Calculated properties

hydroxylated wurtzite ZnO(0001), with 5.6 bridging OH per nm², B atom (in B2H6; bonded to 3 H, and to O of the surface) of reacted B2H6 (rearranged), coverage 0.92 per nm²
functional: HSE06 ΔSCF on r2SCAN+rVV10 geometries
remark: its lab check passed, but had no case like this; the slab has an unscreened polarization field; the slab's own field lowers the top's lines by roughly 0.2 eV against the substrate's; other products may be lower
BE(B 1s) relative to E_vac of the surface prior to adsorption (single-line experimental calibration): 193.50 eV

clean Mo(110), B atom (bonded to 3 H, and to 3 Mo of the surface) of intact adsorbed BH3, surface coverage 0.89 nm⁻²
functional: r2SCAN ΔSCF on r2SCAN+rVV10 geometries
remark: its lab check passed, but had no case like this
E_B(B 1s) (E_F = 0, calibrated to one experimental line): 188.33 eV